When a bilayer of PtSSe (Se-Pt-S from the bottom) on PtS2 sliding from AbC AcB to AbC BaC stacking (sites lettered from the bottom, anions in capitals, strained to a common lattice) is calculated with LDA (remark: not checked against measurements), the lattice constant is 3.555 Å, the shift in the vacuum electrostatic potential step, Δ(V_above − V_below) is -252.6 mV, the 2D switchable OOP polarization (half the absolute change in dipole moment per area) is 1.118 pC/m, the interlayer sliding energy barrier E_b from AbC AcB stacking order is 40.71 meV per unit cell, the sliding barrier per unit area out of AbC AcB stacking is 3.719 meV/Å² and the interlayer sliding energy barrier E_b from AbC BaC stacking order is 21.20 meV per unit cell. We ran optB86b-vdW on a bilayer of WSiGeN4 (N-Si-N-W-N-Ge-N from the bottom) sliding from AbBcBbA BcCaCcB to AbBcBbA CaAbAaC stacking (sites lettered from the bottom, anions in capitals) (remark: not checked against measurements) and found that its lattice constant a (taken from the isolated layer and kept fixed) is 2.957 Å, its shift in the vacuum electrostatic potential step, Δ(V_above − V_below) is -254.2 mV, its 2D switchable OOP polarization (half the absolute change in dipole moment per area) is 1.126 pC/m and its peak interlayer shear stress (out of AbBcBbA CaAbAaC stacking) is 605 MPa.